Within r²SCAN, WMgB4 [P6/mmm] is found to have a R at λ = 450 nm of 41 %, a R at λ = 550 nm of 44 %, a R at λ = 633 nm of 57 % and a R at λ = 650 nm of 59 %.
Within r2SCAN+rVV10, AlZnAg2Se4 [I-4] is found to have a CIELAB lightness L* of 43, a CIE 1976 a* coordinate of -1, a b* of -9 and a C* value in CIELAB color space of 9.
Within r²SCAN, Cr2InTlO8 [P-3m1] is found to have a shortest Cr–O bond length of 1.60 Å, a shortest In–O bond length of 2.13 Å and a shortest Tl–O bond length of 2.94 Å.
Al9Rh2Ca [I41/amd] was studied in r²SCAN, where its unscreened intraband plasma energy equals 2.77 eV, its smallest eigenvalue of the unscreened plasma frequency tensor equals 2.24 eV, its lowest plasmon frequency equals 16.41 eV, its Q_LSP (−ε′/ε″) at 633 nm equals 0.08, its solar-weighted absorptance of an optically thick sample equals 38 % and its visible light transmittance of a 10 nm film equals 17 %.
LaPd4Cu [P-6m2] was studied in r²SCAN, where its modulus of elasticity in shear equals 45.0 GPa, its Young modulus equals 121 GPa, its ν equals 0.35, its crystal density equals 9.70 g/cc, its B equals 135 GPa and its universal elastic anisotropy index equals 0.38.
Within r2SCAN+rVV10, CuAg2GeTe4 [I-4] is found to have a ⟨V_Bader⟩(Ag) of 24.5 Å³, a ⟨V_Bader⟩(Cu) of 16.6 Å³, a ⟨V_Bader⟩(Ge) of 21.1 Å³ and a ⟨V_Bader⟩(Te) of 36.0 Å³.
GaAu6Ba2Si2 [R-3m] was studied in r²SCAN, where its unscreened intraband plasma energy equals 3.26 eV, its smallest eigenvalue of the unscreened plasma frequency tensor equals 3.08 eV, its lowest plasmon frequency equals 10.22 eV, its Q_LSP (−ε′/ε″) at 633 nm equals 0.17, its solar-weighted absorptance of an optically thick sample equals 44 % and its visible light transmittance of a 10 nm film equals 33 %.
SnHf3CN [P-3m1] was studied in r²SCAN, where its ⟨V_Bader⟩(Hf) equals 13.1 Å³, its ⟨V_Bader⟩(Sn) equals 26.3 Å³, its ⟨V_Bader⟩(C) equals 13.6 Å³ and its ⟨V_Bader⟩(N) equals 12.4 Å³.